Calculated properties

At the Boltzmann equation in r2SCAN+U level, tetragonal Mg₄VO₅ (#139) (temperature: 300) (remark: without scattering by spins) shows a mean lattice thermal conductivity in r2SCAN+U at 300 K of 32.4 W/(m K), a lattice thermal conductivity in its worst direction at 300 K by the Boltzmann equation in r2SCAN+U of 23.78 W/(m K) and a ratio of the best direction's lattice thermal conductivity to the worst's at 300 K by the Boltzmann equation in r2SCAN+U of 1.54.